{"compound": "gaseous Zr(GeH3)(NMe2)3⁻", "system": "doublet, anion of: tris(dimethylamido)(germyl)zirconium", "method": "ωB97X-D3(BJ)", "largest N-Zr-N angle [degrees]": 115}